DFT-HSE06 run on CaRuCuSi₂ (space group C2) (remark: doubtful: it includes the strain energy of another functional's geometry) finished: total energy with respect to the I4̄m2-ordered phase = -55.13 meV per atom
PET-OMat-S (machine-learned potential) run on RuNi₂Pt₂Pd (space group P4mm) finished: total energy with respect to the I4̄m2-ordered phase = 7.918 meV per atom